{"compound": "rhombohedral Cd6 Co1", "space_group": "R3̄", "method": "HSE12s", "remark": "doubtful", "lowest optical phonon at the zone centre (negative if imaginary) [cm⁻¹]": 60.51}
{"compound": "C28H32CdO9", "space_group": "C2", "system": "at 3 GPa", "method": "rVV10", "mean electron mass [electron masses]": 2.65}
{"compound": "tetragonal As1 Bi1 Y2", "space_group": "P4/mmm", "method": "r2SCAN", "elastic constant C33 [GPa]": 160.7, "elastic constant C44 [GPa]": 33.16, "Poisson's ratio (Hill average)": 0.230, "longitudinal speed of sound in a polycrystal [km/s]": 4.341, "transverse speed of sound in a polycrystal [km/s]": 2.570, "elastic Debye temperature [K]": 278.4}
{"compound": "hexagonal Bi5 In1 Ta3", "space_group": "P6/mmm", "method": "MGGAC", "density of states within about 0.2 eV of the Fermi level [states/eV per atom]": 0.523}